Calculated properties

Q³ α-cristobalite SiO2(101) surface (4.9 SiOH nm⁻²), band of the O-H stretch of weakly hydrogen-bonded OH bonded to Si (the lower in wavenumber of 2 such; 2 modes per cell) at the reacting site before the step O-H* + SiMe2(NMe2)2 → O-SiMe(NMe2)2* + CH4, simulation cell of 1.6 nm² by DFT (PBEsol) (remark: such values missed their lab check in r2SCAN+rVV10) => harmonic wavenumber (intensity-weighted mean) 3492 cm-1